Computed values

compound	system	theory	remark	length of the middle pseudocubic axis [angstrom]
t-phase HfO2 (P42/nmc) with 6.25% Gd (cation-site basis) and 1.56% compensating O vacancies (O-site basis)	epitaxially strained to the (001) plane of the polar phase at 0% biaxial strain, in its own lowest-energy orientation, single Hf30Gd2O63 SQS	r2SCAN+rVV10	not checked against measurements; the tetragonal cell is distorted, and is tetragonal only on average	5.099